HSE06 run on tungsten(VI) oxide in No. 14, Ru_W (remark: less sure for a partly filled d or f shell; a lower state may be missing; a charge may not be stable; the host's gap is unsure) finished: triple acceptor level (2−/3−) above Ev = 2.79 eV, triple acceptor level (2−/3−) below Ec = 0.33 eV
r2SCAN run on low-density amorphous InGaZnO₄ (mass density 5.53 g/cm³) containing an O_i defect, at a site where it rests at charge 0 as a peroxide ion, with O bonded to Zn at 1.98 Å, In at 2.17 Å, and O bonded to Ga at 1.99 Å, Zn at 2.05 Å, In at 2.57 Å (remark: a learned potential made the glass; not checked against measurements, and a related check on crystals missed; one site in one model) finished: transition level (0/2−) above Ev = 0.81 eV
r2SCAN with HSE06 band edges run on ordered Hf₀.₅Zr₀.₅O₂ in No. 2, As_Zr, atomically ordered alloy (remark: the host's gap may be too narrow; this method missed its lab check) finished: transition level (+/−) above Ev = 2.22 eV, transition level (+/−) below Ec = 3.16 eV
r2SCAN run on 4H-silicon carbide in No. 186, O_C-P_Si associate, minimum-energy configuration at every charge state (remark: not checked against measurements) finished: double donor level (2+/+) above Ev = 0.59 eV, pressure coefficient of ε(+2/+1) − EV = 5 meV/GPa, pressure coefficient of the (+2/+1) transition level relative to the conduction band, as depth below the CBM = -3 meV/GPa
HSE06 run on disilicon dinitride oxide in No. 36, Agᵢ (remark: a lower state may be missing; the carriers may be the host's own; less sure for a partly filled d or f shell; the host's gap may be too narrow; this method missed its lab check) finished: transition level (+/−) above Ev = 4.98 eV, transition level (+/−) below Ec = 1.61 eV
DD-r2SCAN run on germanium, N_Ge-Oᵢ associate, minimum-energy configuration at every charge state finished: donor level (+/0) above Ev = 0.07 eV, pressure coefficient of ε(+1/0) − EV = 40 meV/GPa, pressure coefficient of the (+1/0) transition level relative to the conduction band, as depth below the CBM = 9 meV/GPa
HISS run on gallium(III) nitride, Ge_N, total spin moment of 2 μB in the +3 charge state and 3 μB in the +2 charge state (remark: one charge is never the lowest (negative U); the same atoms are lower as another defect; the spin is unsure; this method missed its lab check) finished: triple donor level (3+/2+) above Ev = 0.56 eV, triple donor level (3+/2+) below Ec = 3.50 eV
rev-vdW-DF2 run on Se at the W site of a free-standing 2H-phase Janus WSSe monolayer (remark: such values missed their lab check) finished: donor level (+/0) above Ev = 0.00 eV, donor level (+/0) below Ec = 1.75 eV, Fermi-level position of the +1/0 charge-state transition, with the vacuum level as zero = -5.64 eV, acceptor level (0/−) above Ev = 1.24 eV, acceptor level (0/−) below Ec = 0.50 eV, Fermi-level position of the 0/-1 charge-state transition, with the vacuum level as zero = -4.40 eV
r2SCAN+rVV10 + SOC run on substitutional Re on the W site in freestanding 2H-WSe₂ monolayer (remark: such values missed their lab check) finished: donor level (+/0) above Ev = 0.75 eV, donor level (+/0) below Ec = 0.66 eV, Fermi-level position of the +1/0 charge-state transition, with the vacuum level as zero = -4.34 eV, acceptor level (0/−) above Ev = 1.50 eV, acceptor level (0/−) below Ec = -0.08 eV, Fermi-level position of the 0/-1 charge-state transition, with the vacuum level as zero = -3.59 eV
G0W0 from r2SCAN + r2SCAN relaxation energies run on monoclinic ZrO2 in P21/c, interstitial Au (remark: a lower state may be missing; spin-orbit coupling matters here, and is left out; less sure for a partly filled d or f shell; the carriers may be the host's own; the host's gap may be too narrow; not converged with the cell's size; not checked against measurements) finished: transition level (+/−) above Ev = 3.69 eV
DD-r2SCAN run on HfO2 in Pca21, vacancy of Hf, net spin 1 μB at charge -1 and 0 μB at charge -2 finished: double acceptor level (−/2−) above Ev = 2.27 eV, double acceptor level (−/2−) below Ec = 4.61 eV
HSE06 run on substitutional nitrogen impurity (N_O) in amorphous In-Ga-Zn-O of composition In:Ga:Zn = 1:3:2, threefold O site in the pristine host, with Ga at 1.84 Å, Zn at 1.88 Å and In at 2.22 Å (remark: a learned potential made the glass; not checked against measurements, and a related check on crystals missed; one site in one model) finished: transition level (+/−) above Ev = 1.38 eV
HSE06 run on Cl substituting for S in an isolated 2H-MoS₂ monolayer biaxially stretched by 2% (remark: such values missed their lab check) finished: donor level (+/0) above Ev = 1.12 eV, donor level (+/0) below Ec = 0.63 eV, Fermi-level position of the +1/0 charge-state transition, with the vacuum level as zero = -5.16 eV, acceptor level (0/−) above Ev = 1.93 eV, acceptor level (0/−) below Ec = -0.18 eV, Fermi-level position of the 0/-1 charge-state transition, with the vacuum level as zero = -4.35 eV
DD-r2SCAN run on alpha-quartz silicon dioxide in No. 154, Siᵢ, total spin moment of 1 μB in the +3 charge state and 0 μB in the +2 charge state (remark: one charge is never the lowest (negative U); an unsure charge correction) finished: triple donor level (3+/2+) above Ev = 3.15 eV, triple donor level (3+/2+) below Ec = 7.43 eV
DD-r2SCAN run on diamond cubic Si in Fd-3m, N on Si's site, in its lowest form at each charge finished: donor level (+/0) above Ev = 0.34 eV, pressure coefficient of ε(+1/0) − EV = 45 meV/GPa, pressure coefficient of the (+1/0) transition level relative to the conduction band, as depth below the CBM = -62 meV/GPa; vs experiment: Si (Fd-3m): defect level below the conduction band = 0.19 eV (for N, donor, off-center substitutional)
r2SCAN+rVV10 with HSE06 band edges run on 2H-tungsten disulphide in No. 194, Na_W (remark: a charge may not be stable; an unsure finite-size correction) finished: triple acceptor level (2−/3−) above Ev = 1.54 eV, triple acceptor level (2−/3−) below Ec = 0.04 eV